First-principles data

β-carborundum, Ge incorporated on the C sublattice (Ge_C) / r²SCAN with HSE06 band edges / zero-phonon line energy E_ZPL for capture of an electron by the defect with charge +1: 1.57 eV / reorganization energy for electron capture by the q = +1 defect: 0.29 eV / average vibrational quantum for electron capture by a centre of charge +1: 85 meV / S (Huang–Rhys, lower bound) for e⁻ capture at q = +1: 3.4 / classical activation energy for non-radiative electron capture by a centre of charge +1: 1.39 eV / emission FWHM at 300 K for electron capture in charge state +1: 0.39 eV
hafnium zirconate (HfZrO4) (space group P21, monoclinic), La incorporated on the Zr sublattice (La_Zr), an ordered alloy / DD-RSH-CAM (remark: this method missed its lab check on levels) / zero-phonon line energy E_ZPL for capture of an electron by the defect with charge 0: 5.29 eV / reorganization energy for electron capture by the q = 0 defect: 1.61 eV / average vibrational quantum for electron capture by a centre of charge 0: 73 meV / S (Huang–Rhys, lower bound) for e⁻ capture at q = 0: 22.2 / classical activation energy for non-radiative electron capture by a centre of charge 0: 2.11 eV / peak emission energy Eem for electron capture at charge 0 (if radiative): 3.68 eV